Simulation summary

Within r2SCAN+rVV10, a 3-atom In cluster on bare C54-TiSi2(001) (remark: the thin slab distorts; the surface is metastable, as it has a lower form; this method missed its lab check; reactions weren't searched for, so a lower one may exist) is found to have an energy of a form that breaks surface bonds, relative to the lowest intact form of -0.20 eV. The band of the wag of SiH2 bonded to N and O (mixed with the scissor of SiH2 bonded to N and O; one mode per cell) at the reacting site before the step O-H* + O-SiH2(NEt2)* → (O)2SiH2* + HNEt2 (earlier: SiH2(NEt2)2 binds at O-H and loses NEt2 as HNEt2) on amorphous InGaZnO4 with a surface OH density of 6.9 nm⁻² (cell covering 1.2 square nanometres) was studied in PBEsol (remark: not checked against measurements; one small patch, and a learned potential made the glass), where its infrared intensity (per cell, field normal to the surface) equals 0.0 km/mol. Within HSE06, La on Hf's site next to Ti on Hf's site in HfZrO4 [Pc] (an ordered alloy, in its lowest form at each charge) (remark: the pair may not be bound; not checked against measurements) is found to have a relaxation volume (charge -3, Fermi level at the valence band top) of 18.4 Å³ and a relaxation volume (charge -3, Fermi level at the conduction band bottom) of 13.2 Å³. Within r2SCAN+rVV10, a surface W atom (bonded to 10 W, and to F and S of the adsorbate; 0.1 Å above the adsorbate-free surface's top heavy atom) beside reacted SF4 (split into S (on W) and 4 × F (on W)) on clean W(110) (θ = 0.88 nm⁻²) (remark: other products may be lower) is found to have a shortest bond length W-W of 2.67 Å, a longest bond length W-W of 3.33 Å, a bond length W-F (to the adsorbate) of 2.19 Å and a bond length W-S (to the adsorbate) of 2.90 Å. Within r2SCAN+rVV10, the band of the Ir-H stretch of IrH bonded to 9 Ir (2 modes per cell) at the reacting site after the step H2 → H* + H* (H2 dissociates at a bond to H) on clean Ir(111) (cell covering 1.0 square nanometres) (remark: the product may have lower forms) is found to have a mean length of the stretching bonds of 1.591 Å and a Cartesian force constant between the bond's two atoms (along the bond) of 16.6 eV/Å². the first intermediate in the aqueous cleavage of the Si-O bond of Si(CH3)(OH)2-OSi(OH)3 (a cluster model of a low-k organosilicate) by H2F3⁻ (3 further explicit waters, etchant at 1 mol/L, associative path; at this point: adduct) was studied in ωB97M-V/SMD//B3LYP-D4, where its Si-O Wiberg bond order (bond to the leaving group) equals 0.63, its intrinsic atomic orbital charge on the central Si equals 1.81 e, its intrinsic atomic orbital charge on the leaving O equals -1.01 e and its Si-F Wiberg bond order (new bond) equals 0.48. H abstraction from H2O* forming OH* and H* on Rh(211) functionalized with 1.7 acac per nm² (1.78 nm² cell, acac: acetylacetonate) was studied in r2SCAN+rVV10//rev-vdW-DF2 (remark: the same calculation in rev-vdW-DF2 missed its lab check on clean surfaces' barriers; the slab's lower magnetic state isn't used; the clean surface's cell may differ in width), where its energy of the transition state less that on the clean surface, both relative to the gas equals 0.08 eV. Within RPBE on rescaled r2SCAN geometries, O bound to the Zr vacancy in ZrN (zirconium nitride) [Fm-3m] (O neighboring 3 Zr and 4 N, vacancy creation included, reference states: O2(g) for added O, elemental zirconium for removed Zr) (remark: not checked against measurements; a site further from the vacancy may bind it more) is found to have a solution energy (without zero-point energy) of 2.02 eV and a solution energy (with zero-point energy from r2SCAN) of 2.07 eV.